Formula; Symmetry; Case; Functional; Remark; Result
tetragonal K4WO5; I4; -1% biaxial strain in the (110) plane; r²SCAN-L; -; calculated minimum vertical band gap 3.464 eV
tetragonal Ta4Ir; I4/m; -; SevenNet-0 (machine-learned potential); without LO-TO splitting; maximum zone-center phonon frequency (no LO-TO splitting) 133 cm^-1
rhombohedral Ga4NAs2Sb; R3m; -; DFT-r2SCAN; -; average volume per atom 21.3 Å³/atom
tetragonal FePt3Ni12; P4/mmm; -; DFT-r2SCAN; doubtful: it includes the strain energy of another functional's geometry; formation enthalpy -0.09 eV atom⁻¹